According to HISS + transition-state theory with r2SCAN prefactors, V_O defect in amorphous In-Ga-Zn oxide, In/Ga/Zn = 3/1/2 (structure 5, 168 atoms per cell) (remark: a learned potential made the glass; not checked against measurements) has a log10 of the diffusivity's Arrhenius prefactor in cm²/s (charge +2, 100 to 400 °C) of -1.0.
According to PBE0-D3(BJ)/SMD//B3LYP-D4, silicon nitride Si-N scission by OH⁻ with N(CH3)4⁺ (aqueous, cluster model Si(NHSiH3)F2-NHSiH3) (1 M pre-complexed etchant, +3 explicit H2O, associative route) (remark: this method missed its lab check; the change with temperature is unreliable; ωB97M-V's Si-N barriers are far below those from measured etch rates) has a log10 of the Eyring rate per bond in s⁻¹ (80 °C, 1 mol/L of preassociated etchant) of 6.3.
At the DFT-r2SCAN level, Ge-alloyed polar Pca2₁ Hf0.75Zr0.25O2 with Ge on 6.25% of cation sites (zero stress, single Hf23Zr7Ge2O64 SQS, single domain, axis 1 ∥ long axis, axis 3 ∥ P (fluorite reference)) (remark: not checked against measurements; uncertain, as one strain is very soft) shows a piezoelectric constant d33 of -2.3 pm/V, a piezoelectric constant d31 of -9.5 pm/V, a piezoelectric constant d32 of -1.0 pm/V, a piezoelectric constant d15 of -10.9 pm/V and a piezoelectric constant d24 of 8.7 pm/V.
According to RPBE on rescaled r2SCAN geometries, F migration by the interstitial mechanism in PtAl2 (space group Fm-3m) (remark: not checked against measurements; the lowest interstitial has a host atom off its site, which may take a high barrier to reach; in the undisturbed crystal it would dissolve less, bind to vacancies more strongly and perhaps move faster; an unconverged hop may be higher; reaching this path from the most stable site may cost more) has a migration barrier for diffusion in three dimensions (without zero-point energy) of 0.64 eV and a migration barrier for diffusion in three dimensions (with zero-point energy from r2SCAN) of 0.62 eV.
At the r2SCAN+rVV10 level, the etch step (*Si)(*SiH)2Si(CH3) + H2O(g) → (*Si)(*SiH)Si(CH3)(OH) + *SiH2 (H2O breaking the Si-Si chain bond) on Si(110), with one H on each top Si atom (1.25 nm² cell) shows a change in the cell's outward dipole (at the transition state, from the surface before the step) of -0.06 e Å, a Hirshfeld charge of the reacting O atom (at the transition state) of -0.25 e, a Hirshfeld charge of the reacting H atom (at the transition state) of 0.01 e and a change in the cell's outward dipole (with the products adsorbed, from the surface before the step) of 0.16 e Å.
At the PBE0-D3(BJ) on r2SCAN+rVV10 geometries level, the reaction Ti-O + NH3 → Ti-NH2 + H-O of one molecule with one Ti-O bond in a-SrTiO3 (one typical site, d(Ti–O) = 1.83 Å, ∠Ti–O–X = 90°, 94° and 129° to this bond, attacked Ti coordination 5 O, leaving O coordination 2 Ti + 2 Sr) (remark: not checked against measurements; a learned potential made the glass; other bonds change too; the search is unsure in glasses with a metal) shows an energy of the molecule beside the bond before it reacts (relative to the free gas and the empty glass) of 0.53 eV.
According to transition-state theory on PBEsol with r2SCAN+rVV10's prefactor, an isolated Hf adatom on Cu(110) (remark: the same calculation in r2SCAN+rVV10 missed its lab check on barriers; the adatom is metastable, as it's lower once it enters or rearranges the surface; the adatom is partly embedded, or the surface buckles under it) has a rate per path of hopping in the second easiest direction (25 °C) of 4.5e-25 s⁻¹, a rate per path of hopping in the second easiest direction (100 °C) of 1.1e-17 s⁻¹, a rate per path of hopping in the second easiest direction (250 °C) of 2.8e-09 s⁻¹ and a rate per path of hopping in the second easiest direction (400 °C) of 0.00013 s⁻¹.
At the HSE06 ΔSCF on r2SCAN+rVV10 geometries level, a C atom (in C12H31MoN4; bonded to 3 H and N; C-N 1.47 Å) of reacted Mo(NtBu)2(NMe2)2 (turned into C12H31MoN4 (with H from the slab, on O)) on OH-terminated amorphous Al2O3 (7.2 OH nm⁻²) (at a coverage of 0.45/nm²) (remark: its lab check passed, but had no case like this; one small patch, and a learned potential made the glass; the surface is metastable, as it has a lower form; other products may be lower) shows a core-level C 1s binding energy (from the vacuum level of the adsorbate-free surface, calibrated to one measured line) of 291.61 eV.
According to r2SCAN on r2SCAN+rVV10 geometries, reacted HNEt2 (turned into C4H12N (with H from the slab, with no bond to the surface)) on hydroxylated α-quartz SiO2(0001) (9.7 geminal OH/nm²) (at a coverage of 0.70/nm²) (remark: other products may be lower) has a shift of the vacuum level by the adsorbate (relative to the adsorbate-free surface) of -1.06 eV.
According to DFT-HSE06, hafnium-site magnesium next to hafnium-site tantalum in baddeleyite-type HfO2 (charge -2, spin 1/2, about C1 symmetry, nucleus: Mg with 6 O at 2.04 to 2.26 Å, part of the defect, 3.15 Å from the atom with the most spin) has a quadrupole coupling eQVzz/h of ²⁵Mg of 3.14 MHz, a field-gradient asymmetry η of 0.24 and a net spin on the atom (in its Voronoi cell) of 0.001 electrons.
According to LAK on r2SCAN geometries, mercury-doped InSb (F-43m) with a dopant concentration of 4.5×10²⁰ atoms/cm³ (3.12% of the indium replaced) (ordered doping with neutral centers, lattice parameters constrained to undoped r2SCAN+rVV10 values, excluding spin-orbit coupling) (remark: not checked against measurements) has a dopant scattering potential for holes (rms matrix element times cell volume, between states 0.48 Å⁻¹ apart and 0.25 eV from the band edge) of 80 eV Å³.
At the rev-vdW-DF2//r2SCAN+rVV10 level, the etch step (*Ge)(*Si)(*SiH)GeH + HCl(g) → (*Ge)(*SiH)GeHCl + *SiH (HCl breaking the Ge-Si back bond) on (2×1) Si0.5Ge0.5(100) with one hydrogen atom chemisorbed on each atom of the surface dimers (reacting Ge with initial Ge–H 1.54 Å, Ge–Si 2.40 and 2.46 Å and Ge–Ge 2.44 Å, 2.40 Å bond cleaved, 1.22 nm² supercell) (remark: not checked against measurements; one random arrangement of the alloy) shows an adsorption energy before reaction (negative if bound) of -0.18 eV and a reaction energy (from the separated reactants to the product) of 0.00 eV.
At the r2SCAN+rVV10 level, W on Zn's site in MgZnSe2 (space group P-4m2) (an ordered alloy) (remark: the spin is unsure) shows a unpaired electrons (charge +2) of 2, a unpaired electrons (charge 0) of 4, a unpaired electrons (charge -1) of 5, a local moment on the W atom (charge +2, in its PAW sphere) of 1.59 μB, a local moment on the W atom (charge 0, in its PAW sphere) of 2.92 μB and a local moment on the W atom (charge -1, in its PAW sphere) of 3.39 μB.
According to r2SCAN molecular dynamics, a lattice O atom given an initial recoil energy in ZnGaInO4 (layered Ga/Zn-ordered phase, b < a < c, coordinated to 1 Ga + 3 In, 182 atoms, T = 0 K, direction about 3° from [001] at 56° to the closest bond, passing 1.7 Å from the O atom 4.5 Å along the path) (remark: may be off, as a trajectory didn't conserve energy well) has a farthest excursion of the struck atom (after a recoil of 15.7 eV) of 5.57 Å.
At the optB88-vdW//rev-vdW-DF2 level, the reaction cyclo[CH2CHCHCHCHCH]* → C6H6* + H* on Al/Ru-terminated RuAl(110) (remark: not checked against measurements) shows a reaction energy (each species adsorbed separately) of -0.39 eV.
According to DFT-r2SCAN, boron-site palladium in BN (space group F-43m) (remark: this charge state isn't settled) has a distance from the Pd atom to its nearest neighbour, N (charge +1) of 1.85 Å and a displacement of the Pd atom from the lattice site (charge +1) of 0.00 Å.